First-principles data

[rev-vdW-DF2] solid Ti(C17H29)(C7H7) (C17H29 has SMILES CC(C)(C)c1cc(C(C)(C)C)[c-](C(C)(C)C)c1, C7H7 has SMILES C1=CC=C[CH-]C=C1), molecular solid, P21/c, 4 f.u. per primitive cell, assumed isostructural with the zirconium analogue: average Ti-C bond distance = 2.283 angstrom, closest approach of hydrogen atoms in different molecules = 1.99 angstrom, closest approach of carbon atoms in different molecules = 3.32 angstrom, shortest intermolecular C···H distance = 2.82 angstrom